{"formula": "ZrGe2SiO8", "sg": "Pmmm", "xc": "HSE", "theoretical band gap [eV]": 2.9}
{"formula": "LuScZr2O7 (lutetium scandium zirconium oxide)", "sg": "Imma", "xc": "GGA-PBE", "theoretical band gap [eV]": 2.0}
{"formula": "Pb2HfTiO6 (lead hafnium titanium oxide)", "sg": "Pmm2", "xc": "HSE", "theoretical band gap [eV]": 3.5}
{"formula": "MoW2O9 (molybdenum tungsten oxide)", "sg": "Cmmm", "xc": "GGA-PBE", "theoretical band gap [eV]": 0.3}